{"compound": "monoclinic MgAgInSe₃", "space_group": "Cm, No. 8", "method": "PET-OMat-S+D3(BJ) (machine-learned potential)", "remark": "without LO-TO splitting", "highest Γ-point phonon frequency [cm-1]": 298}
{"compound": "monoclinic BaAgF₆", "space_group": "C2/m, No. 12", "method": "PBEsol", "remark": "without LO-TO splitting", "highest Γ-point phonon frequency [cm-1]": 555}